Calculated properties

RPBE//rev-vdW-DF2 gives COOH/Ru(10-15) precovered with p-cymene at a density of 0.6 nm⁻² (1.69 nm² cell, cymene: p-cymene) (remark: the same calculation in rev-vdW-DF2 missed its lab check on clean surfaces; the search may have missed a lower arrangement of the layer; the clean surface's cell may differ in width) a change in adsorption energy from the clean surface (positive if weaker) of 0.15 eV.
HSE06 predicts that cobalt substituting for zinc in B4 ZnO (net spin moment: 4 μB for charge +1, 3 μB for charge 0) (remark: such energies were too low in their lab check) has a vertical emission energy if radiative (electron capture at charge +1) of 0.57 eV, a vertical photoionization energy (electron release from charge 0) of 2.32 eV, a vertical emission energy if radiative (hole capture at charge 0) of 0.22 eV and a vertical photoionization energy (hole release from charge +1) of 1.98 eV.
HSE06 on r2SCAN geometries gives an In atom (bonded to 7 O; to 6 O without the defect; 2.70 Å from the defect) at interstitial H (charge +1; as a hydroxyl; nearest metals In at 2.7 Å, In at 2.7 Å, In at 2.8 Å, In at 2.9 Å and In at 3.0 Å) in amorphous indium gallium oxide with an atomic In:Ga ratio of 3:1 (remark: such values missed their lab check, which had only other elements; a learned potential made the glass; includes a lasting rearrangement of the glass; the sign means little, as η is near 1) a quadrupole coupling C_Q of ¹¹⁵In of -227 MHz.
HSE06 gives potassium substituting for niobium in trigonal LiNbO3 (remark: the host's gap is unsure) a transition level above valence band (+4/+2) of 1.47 eV, a transition level below conduction band (+4/+2) of 3.66 eV, a transition level above valence band (+2/0) of 1.85 eV, a transition level below conduction band (+2/0) of 3.28 eV, a transition level above valence band (0/-2) of 2.10 eV and a transition level below conduction band (0/-2) of 3.03 eV.
r2SCAN+rVV10 on rescaled r2SCAN geometries predicts that interstitial carbon in Ru2Al3 (I4/mmm, no. 139) (P_CH4 = P_H2 = 1 bar, solid solution only, compounds not considered) (remark: not checked against measurements) has a log10 of the solubility in C atoms per host atom (100 °C) of -30.1, a log10 of the solubility in C atoms per host atom (400 °C) of -14.6 and a log10 of the solubility in C atoms per host atom (800 °C) of -7.1.
PBEsol on r2SCAN geometries predicts that V migration by the interstitial mechanism in TaN (P-62m) (remark: not checked against measurements) has a migration barrier (within the (001) plane) of 1.26 eV and a migration barrier (in all three dimensions) of 1.35 eV.
harmonic transition-state theory on r2SCAN+rVV10//rev-vdW-DF2 gives the dissociation of adsorbed SiBrCl3 into adsorbed SiBrCl2 and adsorbed Cl on the Si-terminated (021) surface of ZrSi2 (c < a < b setting) (remark: the same calculation in rev-vdW-DF2 missed its lab check on barriers; DFT didn't follow the whole path) a log10 of the forward rate constant in s⁻¹ (200 °C) of 9.3, a log10 of the forward rate constant in s⁻¹ (300 °C) of 9.8, a log10 of the forward rate constant in s⁻¹ (400 °C) of 10.2, a log10 of the backward rate constant in s⁻¹ (300 °C, per site at unit coverages) of -5.9 and a log10 of the reaction probability per collision from the gas (300 °C) of -3.5.
HSE06 predicts that V_P + H near the Al2O3/InP(001) interface with In termination (interface 1 (cation-terminated upper (001) face of InP under Al2O3), 2.0 Å into InP) (remark: one site in one model; includes a wider rearrangement of the stack; the passivant doesn't stay bonded at the defect; its depth differs with its charge; not checked against measurements) has a binding energy (positive if bound) relative to interstitial H 9.1 Å into the InP (Fermi level at the VBM of InP) of 0.61 eV and a binding energy (positive if bound) relative to interstitial H 9.1 Å into the InP (Fermi level at mid-gap of InP) of 0.61 eV.
ωB97M-V/SMD//B3LYP-D4 with 12 explicit outer waters gives [Hf(C2H3O2)2(OH)3(H2O)]− in water (pentagonal bipyramidal, singlet, ligand bound by 3 carboxyl O; ligand, in any protonation state: acetate) a total intrinsic atomic orbital charge on the outer waters of -0.40 e.
PBEsol ΔSCF on r2SCAN+rVV10 geometries predicts that an F atom (in C5HF6O2; bonded to C; F-C 1.34 Å; one of 3 alike) of reacted hexafluoroacetylacetone (enol) (split into C5HF6O2 (on Ga and N) and H (on N)) on bare GaN(10-10) (coverage 1.01 per nm²) (remark: its lab check passed, but had no case like this; other products may be lower) has a core-level F 1s binding energy (from the vacuum level of the adsorbate-free surface, calibrated to one measured line) of 692.44 eV.
DD-r2SCAN predicts that Pt on Si's site next to interstitial O in diamond cubic Si (Fd-3m) (in its lowest form at each charge) has a transition level above valence band (+1/0) of 0.12 eV, a pressure coefficient of the transition level's height above the valence band (+1/0) of -7 meV/GPa and a pressure coefficient of the transition level's depth below the conduction band (+1/0) of -10 meV/GPa.
transition-state theory on rev-vdW-DF2//r2SCAN+rVV10 predicts that the reaction O-H* + SiH3(NsBu2) → O-SiH2(NsBu2)* + H2 (first ligand exchange; NsBu2 = di-sec-butylamido) on (101) face of α-cristobalite (SiO2) bearing 4.9 single silanols (≡Si–OH) per square nanometre (calculated in a cell of 1.63 square nanometers) (remark: r2SCAN+rVV10 missed its lab check on barriers) has a log10 of the rate constant of crossing the barrier in s⁻¹ (from the adsorbed state, 100 °C) of -6.0, a log10 of the rate constant of crossing the barrier in s⁻¹ (from the adsorbed state, 200 °C) of -2.2, a log10 of the rate constant of crossing the barrier in s⁻¹ (from the adsorbed state, 300 °C) of 0.3 and a log10 of the rate constant of crossing the barrier in s⁻¹ (from the adsorbed state, 400 °C) of 2.0.
HSE06 gives nitrogen substituting for oxygen neighboring carbon substituting for oxygen in monoclinic ZrO2 (charge +2, spin 1/2, on the O site with 3 Zr at a mean 2.09 Å and the O site with 3 Zr at a mean 2.09 Å, about C1 symmetry, nucleus: Zr with 5 O at 2.06 to 2.18 Å, 1 N at 2.28 Å and 1 C at 2.29 Å, 2.29 Å from the atom with the most spin) (remark: hardly checked against measurements for such a metal; much of the isotropic part may be the PAW potential's error; the isotropic part is numerically unsure by about 3 MHz; the orbital term is left out, and may be large; the isotropic part lacks core polarization) an isotropic ⁹¹Zr hyperfine coupling a of 26.4 MHz.
HSE06 on r2SCAN geometries gives a Ga atom (with a share of the trapped electrons; neighbours O at 1.88, 1.89 and 1.98 Å; nearest metal Ga at 2.54 Å; 4.27 Å from the defect) at an O vacancy holding one H (charge -1; as H on metal; the missing O was bonded to 2 In and 2 Ga; nearest metals Ga at 1.7 Å, Ga at 1.9 Å, In at 2.9 Å, In at 3.4 Å and In at 3.4 Å) in a-InGaZnO (In:Ga:Zn = 3:2:1) (remark: such values missed their lab check; a learned potential made the glass; it may ionize in a larger cell; metals trap two of the electrons, and in HSE06 such forms are almost never as stable as charge +1; includes a lasting rearrangement of the glass; the sign means little, as η is near 1) a quadrupole coupling C_Q of ⁷¹Ga of 24.2 MHz and a field-gradient asymmetry η of 0.92.
DD-PBE0 on r2SCAN geometries gives Ag_i in amorphous GeSe (mean of per-cell minimum-energy sites) (remark: not checked against measurements; a learned potential made the glass; a charge between them is left out, as it didn't stay on the guest) a transition level above valence band (+1/-1) of 0.63 eV.
r2SCAN-D4//ωB97X-D3(BJ) gives the gas-phase formation of Hf(C2H5)(CH3O)3 and Zn(C2H5)(CH3O) from Hf(CH3O)4 and Zn(C2H5)2 via ligand exchange (remark: not checked against measurements) a reaction enthalpy at 298 K of 103.9 kJ/mol.
r²SCAN predicts that zirconium substituting for hafnium neighboring sulfur substituting for oxygen in monoclinic HfO2 (global-minimum configuration found for each charge state) (remark: not checked against measurements) has a lowest principal value of the elastic dipole (positive if it expands the crystal) (charge 0) of -2.3 eV, a middle principal value of the elastic dipole (positive if it expands the crystal) (charge 0) of 8.7 eV and a highest principal value of the elastic dipole (positive if it expands the crystal) (charge 0) of 23.8 eV.
rev-vdW-DF2 predicts that the reaction SiHCl3* → SiHCl2* + Cl* on Co/Si-terminated CoSi(100) precovered with 1.9 (Cp) per nm² (1.56 nm² of surface per periodic cell) (remark: DFT didn't follow the whole path) has a Cl-Si distance in the transition state (breaking bond) of 2.15 Å, a magnitude of the transition state's imaginary frequency (rigid slab) of 110 cm-1, a net Bader charge on the adsorbate in the transition state of -0.17 e and a zero-point correction to the forward barrier of -0.03 eV.
r2SCAN+rVV10//rev-vdW-DF2 predicts that atomic Si adsorbed on Si-terminated Mo3Si(110) precovered with 8.9 Si per nm² (1.35 nm² of surface per periodic cell) (remark: the same calculation in rev-vdW-DF2 missed its lab check on clean surfaces) has a formation energy (against SiH4(g) and H2(g)) of -0.26 eV and a change in adsorption energy from the clean surface (positive if weaker) of 0.26 eV.
RPBE ΔSCF on r2SCAN+rVV10 geometries gives a surface Ir atom (bonded to 9 Ir, and to O of the adsorbate; 0.1 Å above the adsorbate-free surface's top heavy atom; one of 3 alike) beside the adsorbed product of the step OMe* → O* + CH3* (earlier: OMe is adsorbed alone) on bare Ir(111) (coverage 0.98 per nm²) (remark: the product may have lower forms) a core-level Ir 4f7/2 binding energy (from the Fermi level, calibrated to one measured line) of 60.58 eV and a core-level Ir 4f7/2 binding-energy shift (relative to the substrate's own line) of -0.23 eV.
RPBE predicts that a single aluminum adatom at the B-type step edge, with its triangular microfacet, on silver (111) (remark: the same calculation in r2SCAN+rVV10 missed its lab check on metal adatoms; the adatom is metastable, as it's lower once it enters or rearranges the surface) has an adsorption energy at the step's foot, from the free atom (negative if bound) of -2.908 eV.
DD-PBE0 on HSE06 geometries predicts that interstitial molybdenum in 4H-SiC (4H polytype, charge +1, spin 1/2, about C3v symmetry, nucleus: Si with 4 C at 1.83 to 1.88 Å, 3.99 Å from the atom with the most spin, mean of 3 alike) has a net spin on the atom (in its Voronoi cell) of 0.005 electrons.
ωB97M-V/SMD//B3LYP-D4 predicts that [SiF3(SiH2BH3)]⁻ + H2O2 → [SiF3(OSiH2BH3)]⁻ + H2O (in water) (1 M undissociated species in pure water, implicit solvent only) (remark: checked against only a few measurements) has a Gibbs energy of reaction at 25 °C of -524.7 kJ/mol and an electronic energy of reaction of -540.6 kJ/mol.
LDA on r2SCAN+rVV10 geometries gives a free-standing (-201) film of 4 cation layers cut from θ (C2/m) Al2O3 (indexed on a 11.8 × 2.9 × 5.6 Å cell, bare) (remark: not checked against measurements) a surface energy (mean of both faces) of 1.49 J/m2.